Ti4ReN2 (I4/mmm), spin-orbit: if heavy by Eliashberg theory (on r2SCAN's linear response, with PBEsol's spin-orbit correction) -> ξ_clean (r²SCAN, incl. spin-orbit coupling correction, if any) 3395 nm, r2SCAN λ⟨ω²⟩ with spin-orbit correction where applied 530 meV²
beta-ThSi2, spin-orbit: if heavy by Eliashberg theory (on r2SCAN's linear response, with PBEsol's spin-orbit correction) -> ξ_clean (r²SCAN, incl. spin-orbit coupling correction, if any) 1184 nm, r2SCAN λ⟨ω²⟩ with spin-orbit correction where applied 361 meV²
Ta2B2C (R-3m), spin-orbit: if heavy by Eliashberg theory (on r2SCAN's linear response, with PBEsol's spin-orbit correction) -> ξ_clean (r²SCAN, incl. spin-orbit coupling correction, if any) 90 nm, relative width of the superconducting gap distribution on the Fermi surface in r2SCAN, with any spin-orbit coupling correction 34 %, r2SCAN λ⟨ω²⟩ with spin-orbit correction where applied 1309 meV²
1T-RhTe2 (P-3m1), spin-orbit: if heavy by Eliashberg theory (on r2SCAN's linear response, with PBEsol's spin-orbit correction) -> ξ_clean (r²SCAN, incl. spin-orbit coupling correction, if any) 160 nm, relative width of the superconducting gap distribution on the Fermi surface in r2SCAN, with any spin-orbit coupling correction 38 %, r2SCAN λ⟨ω²⟩ with spin-orbit correction where applied 123 meV²
IrO3 (R-3c), spin-orbit: if heavy by Eliashberg theory (on r2SCAN's linear response, with PBEsol's spin-orbit correction) -> ξ_clean (r²SCAN, incl. spin-orbit coupling correction, if any) 404 nm, r2SCAN λ⟨ω²⟩ with spin-orbit correction where applied 906 meV²
HfNb2Cu (C2/m), spin-orbit: if heavy by Eliashberg theory (on r2SCAN's linear response, with PBEsol's spin-orbit correction) -> ξ_clean (r²SCAN, incl. spin-orbit coupling correction, if any) 17 nm, relative width of the superconducting gap distribution on the Fermi surface in r2SCAN, with any spin-orbit coupling correction 48 %, r2SCAN λ⟨ω²⟩ with spin-orbit correction where applied 302 meV²
kotulskite (PdTe) by Eliashberg theory (on r2SCAN's linear response, with PBEsol's spin-orbit correction) -> ξ_clean (r²SCAN, incl. spin-orbit coupling correction, if any) 102 nm, r2SCAN λ⟨ω²⟩ with spin-orbit correction where applied 96 meV², logarithmic average phonon frequency ω_log in r2SCAN, including any spin-orbit correction 9.3 meV